DFT results

- alpha-MoO3 [Pnma], Pd substituting for Mo, 12.5% Pd: rVV10 (remark: doubtful: the cell isn't fully relaxed) total magnetic moment per cell 2 Bohr magnetons, highest spin magnetic moment among all atomic sites 0.839 Bohr magnetons
- trigonal Sn2Ge9Si [P3m1], Sb substitutional on Sn (site 1 of 2), on 1 of 8 sublattice sites: DFT-PBEsol calculated E_gap (HOMO-LUMO) 0.000 eV
- tetragonal ScAgTe2 [P-42_1m]: DFT-PBEsol cell volume per atom 25.4 Å³/atom
- orthorhombic SrYAgSSe2 (110) [Cmcm], 7.8 Å thick: DFT-HSE06 EA 2.82 eV
- CsCl-type RuAl, Y substitutional on Ru, on 1 of 16 sublattice sites: r²SCAN+SOC DOS near E_F (about ±0.4 eV) 0.716 states/eV per atom
- orthorhombic Ca2CdSb2 (010) [Pnma], 6.9 Å thick: HISS+SOC E_vac − E_VBM 4.35 eV
- tetragonal SrIr2SnSb [P4/nmm]: vdW-DF-cx (remark: doubtful: it includes the strain energy of another functional's geometry) enthalpy of formation -0.43 eV/atom
- trigonal BaNiO2 [P3_121]: DFT-HSE06 calculated density 5.709 g/cc, nearest-neighbor distance averaged over all atoms 2.113 Å, a 5.820 Å, unit-cell edge length c 6.783 Å, average nearest-neighbor distance around Ni (CN = 4) 1.959 Å
- tetragonal Sr4Au2N (100) [I4/mmm], 10.1 Å thick: rev-vdW-DF2 WF 2.55 eV
- tetragonal Ta4Ru (110) [I4/m], 15.3 Å thick: r²SCAN+D3(BJ)-ATM γ_surf 3.63 J/m²
- PdNi, (11-20) film, about 8 Å thick, with Pt for the outermost Pd: HSE03 calculated energy band gap 0.00 eV
- MgAg3ZnGa [P21/m], (100) surface, 14.8 Å film: DFT-r2SCAN WF 4.11 eV
- cubic Cs2PoAt6 [Fm-3m]: DFT-HSE06 calculated energy band gap 1.65 eV
- tetragonal MgMo2Si2 [P4/mbm], W substitutional on Mo, on 1 of 12 sublattice sites: DFT (LDA) (remark: doubtful: it includes the strain energy of another functional's geometry) substitutional energy 0.63 eV
- tetragonal HfGe2BiO8 [I-4m2]: r²SCAN+D3(BJ) cell volume per atom 12.3 Å³/atom
- PuRu2 [Fd-3m]: DFT (LDA) DOS near E_F (about ±0.4 eV) 2.280 states/eV per atom, spin polarization around the Fermi energy 59.42 %, highest spin magnetic moment among all atomic sites 4.498 Bohr magnetons
- TaMo3S4Te4 [Pm], I substituting for Te (site 3 of 4), 1 in 8: vdW-DF2 DOS near E_F (about ±0.4 eV) 0.255 states/eV per atom
- monoclinic GeSi2C3 [Cm], B substitutional on Si (3-fold site), on 1 of 12 sublattice sites: PET-OMAD-S (machine-learned potential) substitutional energy 0.60 eV
- cubic TiC: DFT-HSE06 DOS near E_F (about ±0.4 eV) 0.101 states/eV per atom
- tetragonal ZrVN2 [P4/mmm]: DFT-PBEsol real refractive index (589 nm) 1.137, real refractive index (193 nm) 2.405, Im(ñ) at 193 nm 1.645
- monoclinic ordered Ta0.25Nb0.75Al3 [P2/m], Ge substitutional on Al (site 1 of 6), on 1 of 24 sublattice sites: DFT-r2SCAN DOS near E_F (about ±0.4 eV) 0.188 states/eV per atom
- triclinic Na2In2AsP [P-1]: DFT-PBEsol m_e* 0.11 mₑ
- HfVS4 [P-3m1], neutral V-on-Hf antisite, 36-atom cell: MS1 DOS near E_F (about ±0.4 eV) 0.368 states/eV per atom, spin polarization around the Fermi energy 85.81 %, total magnetic moment per cell 7.179 Bohr magnetons, highest spin magnetic moment among all atomic sites 1.393 Bohr magnetons
- tetragonal Hf3Mn2Ag (110) [P4/mmm], 6.6 Å thick: DFT-r2SCAN (remark: doubtful: it includes the strain energy of another functional's geometry) γ_surf 1.83 J/m²
- tetragonal SrPd2GeP [I4mm], Cd substitutional on Pd, on 1 of 10 sublattice sites: DFT-r2SCAN a 4.328 Å, unit-cell edge length c 10.16 Å, average distance from the impurity site to the 4 nearest atoms 2.664 Å, relative change in volume per atom 1.732 %
- rhombohedral Li4OsH6 [R-3c], neutral antisite Os on the Li sublattice (6-fold site), 44-atom cell, μ_i = μ_i(pure element): PET-OMat-S (machine-learned potential) energy of formation 4.28 eV
- trigonal Ga3Al3As2Sb4 [P3m1], B substitutional on Ga (site 2 of 3), on 1 of 12 sublattice sites: DFT-HSE06 calculated width of the largest electronic gap close to E_F 0.244 eV, calculated E_gap (HOMO-LUMO) 0.244 eV
- cubic TiAl12 (001) [Im-3], 11.4 Å thick: DFT-r2SCAN γ_surf 1.05 J/m²
- Ga2S3 [Cmc21]: r²SCAN+D3(BJ) (remark: doubtful) m_e* 0.59 mₑ
- rhombohedral Lu2O3 (0001) [R-3c], 4.9 Å thick: DFT-r2SCAN γ_surf 1.66 J/m²
- hexagonal Ti5Sn3 [P6_3/mcm], Au substitutional on Sn, on 1 of 12 sublattice sites: DFT-PBEsol substitutional energy 0.37 eV
- orthorhombic Y2GaSi2 (100) [Immm], 6.0 Å thick: DFT-HSE06 (remark: doubtful: it includes the strain energy of another functional's geometry) γ_surf 1.42 J/m²